Calculated properties

Formula & Symmetry & Theory & Result \\
\hline
Al5PAs3Sb & Imm2 & r²SCAN+D3(BJ)-ATM & volume 23.3 Å³ per atom \\
tetragonal Br$_{2}$Cl$_{4}$Cs$_{2}$Sn & I4/mmm, #139 & LDA & formation energy -1.71 eV per atom \\